At the r²SCAN level, AlZr4N3 (space group P63/mmc) shows a resistivity at 300 K of 63.5 μΩ cm. According to r²SCAN, NNbTa (space group P4/nmm, #129) has a resistivity at 300 K of 22.9 μΩ cm.